Computed values

According to HSE06, Pd$_{3}$Au$_{2}$AgSn$_{6}$(100) (C2/m) (6.6 Å film) has an average DOS within approximately ±0.2 eV of the Fermi level of 0.335 states/eV per atom. According to BEEF-vdW, Ta$_{2}$Co$_{3}$Au$_{2}$(0001) (R-3m) (6.6 Å film) has an average DOS within approximately ±0.2 eV of the Fermi level of 0.793 states/eV per atom, a spin polarization around the Fermi energy of -24.61 % and a highest spin moment of any atom of 1.491 μ_B. According to r2SCAN+SOC, Ba2Au5Ga (I4mm) has an average DOS within approximately ±0.2 eV of the Fermi level of 0.386 states/eV per atom. At the r2SCAN level, Fe$_{2}$Co$_{3}$Ga(10-10) (P-3m1) (10.3 Å film) shows an average DOS within approximately ±0.2 eV of the Fermi level of 0.355 states/eV per atom, a spin polarization around the Fermi energy of 4.03 % and a highest spin moment of any atom of 3.196 μ_B. At the HSE06 level, SrPdMnGe$_{2}$(100) (I-4m2) (6.4 Å film) shows an average DOS within approximately ±0.2 eV of the Fermi level of 0.310 states/eV per atom, a spin polarization around the Fermi energy of 26.49 % and a highest spin moment of any atom of 4.098 μ_B. At the HISS+SOC level, the (001) surface of Sc4BBi2 (I4/mmm) (7.5 Å film) shows an average DOS within approximately ±0.2 eV of the Fermi level of 0.695 states/eV per atom. According to PBEsol, Mg$_{3}$La$_{4}$Co$_{2}$ (P2/m) has an average DOS within approximately ±0.2 eV of the Fermi level of 1.051 states/eV per atom, a shear modulus (VRH average) of 16.42 GPa, a Hill-averaged Young's modulus of 43.27 GPa, a polycrystalline Poisson's ratio ν (Hill average) of 0.317, a longitudinal sound speed in the polycrystalline material of 3.392 km s⁻¹ and a transverse wave speed c$_{T}$ in a polycrystalline solid of 1.755 km s⁻¹. According to r2SCAN, Ti$_{2}$Nb$_{2}$C$_{3}$(001) (C2/m) (5.3 Å film) has an average DOS within approximately ±0.2 eV of the Fermi level of 0.744 states/eV per atom.